Computed values

Calculations on orthorhombic TiVO₄ (Pmc2₁, orthorhombic) with rSCAN yield a largest spin moment on one atom of 1.022 μB.

With HSE12s, we obtain for the (100) surface of Co4PtNi8 (C2/m) (7.8 Å film) (remark: doubtful: the cells may be in different spin or electronic states, so their differences needn't come from the stated change) a largest spin moment on one atom of 2.619 μB.

With SOGGA, we obtain for a sheet of trigonal CoS₂O₆F₂ (cobalt(II) fluorosulfate) (P3̄, trigonal) (1L nanosheet) a largest spin moment on one atom of 2.639 μB.

With HSE06, we obtain for cubic Ni₇Zn (Fm3̄m, cubic) (remark: doubtful: the cells may be in different spin or electronic states, so their differences needn't come from the stated change) a largest spin moment on one atom of 1.106 μB.

Calculations on the (112̄0) surface plane of rhombohedral FrRuF₆ (R3̄m, rhombohedral) (slab thickness = 4.1 Å) with HSE06 yield a largest spin moment on one atom of 1.896 μB.

With HSE03, we obtain for a sheet of orthorhombic MnTeMoO₆ (P2₁2₁2, orthorhombic) (N = 2 layers) (remark: not the ground state) a largest spin moment on one atom of 4.394 μB.

Calculations on monoclinic Na₂CoSnO₄ (P2/m, monoclinic) with r2SCAN yield a largest spin moment on one atom of 2.633 μB.

Calculations on KH2CoPO5 (Pmn21) with PBEsol+U yield a largest spin moment on one atom of 2.728 μB.